Task: estimate the DFT-PBE result for cubic perovskite potassium nickel trifluoride (-0.75% biaxial strain in the (001) plane) (remark: not the ground state).
Answer: mass density 3.852 g/cc, mean nearest-neighbor separation 2.192 angstrom, shortest Ni–neighbor distance in the first coordination shell 2.020 angstrom, distance from Ni to its farthest first-shell neighbor 2.045 angstrom and lattice strain perpendicular to the (001) planes 0.499 %
Experiment gives unstrained KNiF3 (perovskite, Pm-3m) a density of 3.978 g/cm³ (298 K, X-ray density, X-ray powder diffraction).

Q: What does DFT-PBEsol give for ZrN (P63/mmc) (started as P-3m1)?
A: The mass density is 7.404 g/cc, the mean nearest-neighbor separation is 2.278 angstrom, the lattice parameter a is 3.165 angstrom, the c-axis length is 5.441 angstrom and the shortest Zr nearest-neighbor distance is 2.278 angstrom.
As measured, ZrN (cubic, Fm-3m) has a density of 7.35 g/cm³ (theoretical density).